Calculated properties

| Crystal | Space group | Case | Theory | Remark | Result |
|---|---|---|---|---|---|
| CH₃C(CH₂)CH₂* dissociation to CH₃C(CH)CH₂* + H* on the RhAl(110) surface exposing both Al and Rh | - | - | harmonic transition-state theory on r2SCAN+rVV10//rev-vdW-DF2 | the same calculation in rev-vdW-DF2 missed its lab check on barriers | log10(kf/s⁻¹) at 200 °C 6.1; log10(kf/s⁻¹) at 300 °C 7.3; log10(kf/s⁻¹) at 400 °C 8.2; log10(k_rev/s⁻¹) at 300 °C, per site at unit coverages 8.0 |
| the reaction SiCl2N(C(CH3)(NCH3))(CH3)* → SiClN(C(CH3)(NCH3))(CH3)* + Cl* on Ru/Si-terminated CsCl-type RuSi(110) | - | - | rev-vdW-DF2 | - | Si-Cl separation at the saddle point for the dissociating bond 2.77 Å; modulus of the imaginary harmonic frequency of the transition structure on a rigid slab 47 cm⁻¹; net Bader charge of the adsorbate at the transition state -0.30 e; ZPE correction to Ea,fwd -0.02 eV |
| Si0.5Ge0.5(100)-(2×1), with one Cl on each dimer atom | - | etch step (*Si)2GeCl2 → the surface without it + GeCl2(g) (GeCl2 leaving; once the site has reacted with 1 Cl2), at a site where one Ge atom starts bonded to Cl at 2.14, Cl at 2.24, Si at 2.37, Si at 2.46 Å, 1.22 nm² cell | transition-state theory on HSE06-D3(BJ)//r2SCAN+rVV10 | r2SCAN+rVV10 missed its lab check on barriers; a lower path may exist; includes the strain of a crowded layer; one random arrangement of the alloy | log10 of the barrier-crossing rate constant in s⁻¹ at 25 °C -11.6; log10 of the barrier-crossing rate constant in s⁻¹ at 250 °C -0.8; log10 of the barrier-crossing rate constant in s⁻¹ at 600 °C 4.9 |
| alpha-germanium | - | substitutional Be, -2 charge state, 1 × 10²⁰ defects per cm³, excluding phonon scattering by free carriers | HSE06 (partly with r2SCAN force constants) + T-matrix and Boltzmann transport | the same calculation in r2SCAN missed its lab check on dopants that give free carriers; from a small supercell, whose images affect the defect strongly | κL (300 K, boundary MFP 20 nm) 7.50 W/(m·K); κL (300 K, boundary MFP 100 nm) 15.6 W/(m·K); κL (300 K, boundary MFP 1000 nm) 28.8 W/(m·K) |
| gas-phase reaction SiH3(NEt2) + H2O → SiH2(NEt2)(OH) + H2 | - | - | ωB97M-V//PBE0-D3(BJ) | - | reaction enthalpy at 298 K -97.8 kJ/mol; ΔG (298 K, 1 bar) -88 kJ/mol; ΔG (500 K, 1 bar) -81 kJ/mol; ΔG (700 K, 1 bar) -76 kJ/mol |
| unsupported 6-cation-layer (001) slab cleaved from ferroelectric o-Hf₀.₅Zr₀.₅O₂ (Pca21) | - | polar axis c, Hf and Zr in alternate planes, with 1 × (3 O replaced by 2 N) on each face per 26 Å² cell, faces named by its polarization as cut | HSE06 on r2SCAN+rVV10 geometries | not checked against measurements; the film left that phase as it relaxed, and what it became depends on the search | excess energy normalised to surface area, averaged over both sides, taking the crystal and free NH₃ and H₂O at 0 K as zero 4.545 J/m²; energy with respect to the bulk monoclinic (P21/c) phase and isolated NH₃ and H₂O molecules at 0 K 1317.5 meV per cation; vacuum level offset ΔE_vac (positive polar face minus negative polar face) 0.23 eV |
| Al₂O₃ on (0001) Al₀.₂₅Ga₀.₇₅N | - | O atom (bonded to 1 Al at 1.87 Å and 2 Ga at 1.96 to 2.01 Å; 0.1 Å from the defect's centre; 1.5 Å into the Al0.25Ga0.75N from the interface at the Ga face (0001) of Al0.25Ga0.75N) at an N vacancy (charge +1; 1.5 Å into the Al0.25Ga0.75N from the interface at the Ga face (0001) of Al0.25Ga0.75N) in a stack | HSE | one small model of the interface; the glass has partly ordered; includes a wider rearrangement of the stack; atoms move off their sites | IAO atomic charge of oxygen in the electronic ground state -0.75 e |
| baddeleyite-type hafnium oxide | - | complex of a N interstitial and a H interstitial, charge 0, atom: Hf with 7 O at 2.11 to 2.25 Å and 1 N at 2.20 Å, 2.2 Å from the defect | r2SCAN ΔSCF | such values missed their lab check, which had only other elements; the frozen core may make Hf's shifts 10 to 20% too large | Hf 4f binding energy shift with respect to the pristine bulk 0.01 eV; initial-state contribution to the Hf 4f core-level shift relative to the perfect crystal 0.10 eV; ΔEB(Hf 4f) due to final-state effects (vs. the pristine host) -0.09 eV |
| adsorbate-free W(110) | - | one impact of a neutral 25 eV Ar atom, target at 0 K, bombarded at normal incidence, line of incidence 1.57 and 1.69 Å from two W atoms in the top surface plane, depth zero at the highest host atom, negative on the vacuum side | r2SCAN molecular dynamics | one trajectory, not a mean | potential energy change ΔV at 1.2 fs along the trajectory -0.03 eV; potential energy change ΔV at 7.1 fs along the trajectory 0.05 eV; potential energy change ΔV at 13 fs along the trajectory 0.47 eV; potential energy change ΔV at 19.1 fs along the trajectory 1.82 eV; potential energy change ΔV at 25.4 fs along the trajectory 5.57 eV; potential energy change ΔV at 33 fs along the trajectory 15.64 eV |
| a-InGaZnO₄ (low density, 5.53 g/cc) | - | In atom (bonded to 5 O; 2.97 Å from the defect) at an O vacancy holding one H (charge -1; as H on metal; the missing O was bonded to 3 In and 1 Ga; nearest metals Ga at 2.0 Å, In at 2.2 Å, In at 2.3 Å, In at 2.7 Å and In at 3.0 Å) | r²SCAN | not checked against measurements; a learned potential made the glass; metals trap two of the electrons, and in HSE06 such forms are almost never as stable as charge +1; without the cell's charged background, about 0.2 eV higher per unit of positive charge; with the core hole its sign may differ | initial-state ΔBE(In 1s) vs. the In mean in the defect-free film -0.20 eV; In 1s BE shift (initial state only, same atom, defective minus pristine) 0.08 eV |
| ceria (CeO₂) | Fm-3m, No. 225 | substitutional B on the Ce site | DD-RSH-CAM | r2SCAN misplaces the host's 4f levels; this method missed its lab check | E(3+/-) - E_VBM 1.98 eV; E_CBM - E(3+/-) 3.16 eV |
| the gas-phase ion-pair formation e⁻ + C3H6 → CH3CHCH⁺ (rearranged) + H⁻ + e⁻ | - | parent molecule: propene | PBE0-D3(BJ)//ωB97X-D3(BJ) | not checked against measurements | Eth (thermochemical, 0 K) 11.32 eV |